MgNi4O8 (R-3m), Se substituting for O (3-fold site), 1 in 16; PBEsol+DMFT (remark: not the ground state); largest local d moment surviving at long times in the paramagnet 1.839 μ_B; largest equal-time local magnetic moment of any d shell 1.884 μ_B
intermetallic ZrIr2In (I4/mmm, tetragonal), (100) surface plane, 4.3 Å thick layer; r2SCAN+D3(BJ)-ATM; WF 4.07 eV
intermetallic Ti6TaCo5 (Immm, orthorhombic), (001) surface plane, 6.3 Å thick layer; r²SCAN (remark: doubtful); magnetic moment per atom 0.07 Bohr magnetons per atom
GaAl2Zn2AuY3 (Amm2, orthorhombic); MACE-MPA-0 (machine-learned potential); Hill-averaged shear modulus GH 44.57 GPa; VRH-averaged elastic modulus E 112.6 GPa; highest Γ-point phonon frequency of the simulation cell 234.8 cm-1; enthalpy of mixing ΔH_mix from the P-62m end members Y3AuZn2Al3 and Y3AuZn2Ga3 -0.428 meV atom⁻¹; Hill-averaged Poisson ratio 0.264; polycrystalline P-wave velocity 4.652 km/s
intermetallic Cu4Zn5 (I4/mmm, tetragonal); DFT-LDA; average DOS within approximately ±0.4 eV of the Fermi level 0.233 states/eV per atom
Ga3In3P4As2 (Pmm2, orthorhombic), neutral As vacancy (VAs) (next to 2 Ga and 2 In), periodic cell with 24 atoms; r²SCAN; average outward relaxation of the first-neighbor shell around the defect -0.171 Å; largest atomic shift in the host crystal 1.161 Å
Ti2AlC MAX phase (P63/mmc), Sn substituting for Ti, 1 in 16; PET-OMat-S (machine-learned potential); energy of substitution 3.72 eV
LaAuO3 (P21/m), (100) surface, 7.6 Å film; r2SCAN+rVV10; calculated lowest direct bandgap 2.019 eV
OsTe2 (Pnnm), (010) surface, 6.4 Å film; N12; ionization potential (IP) 4.46 eV
scandium zinc tin nitride Sc6ZnSnN8 (P-42m, tetragonal), Y substitutional on Sc (YSc) (site 2 of 3), 1 of 12 replaced; r²SCAN; lattice parameter a 4.919 Å; lattice constant c 9.630 Å; average of the 4 shortest interatomic distances from the doping site 2.228 Å; change in cell volume per atom 1.527 %
intermetallic Zr2NiCu (P21/m, monoclinic); mBEEF (remark: doubtful: it includes the strain energy of another functional's geometry); ΔEf -0.34 eV atom⁻¹
potassium cadmium oxide K2CdO2 (Pbcn, orthorhombic), (010) surface plane, 9.2 Å thick layer; HISS; conduction band minimum below the vacuum level 1.72 eV